First-principles data

At the HSE level, FeK₃Np₂O₉ (P3̄m1, trigonal) shows a calculated energy band gap of 3.25 eV.

According to HSE, Br₆HgIr (C2/m, monoclinic) has a calculated energy band gap of 0.76 eV.

At the HSE level, Ag₄Ce₃Sn₄ (Immm, orthorhombic) shows a calculated energy band gap of 0.00 eV.

At the HSE level, Cu₂C₃N₃H₃I₂ (Cmc2₁, orthorhombic) shows a calculated energy band gap of 2.16 eV.

According to HSE, BrCl₃Sr₂ (Amm2, orthorhombic) has a calculated energy band gap of 6.12 eV.

At the HSE level, C₆H₁₁NO₄ (C2, monoclinic) shows a calculated energy band gap of 6.42 eV.

At the r²SCAN level, AmFrO₈Se₂ (P1̄, triclinic) shows a calculated energy band gap of 0.72 eV.

At the HSE level, Li3Cr4O8 (R-3m) shows a calculated energy band gap of 2.01 eV.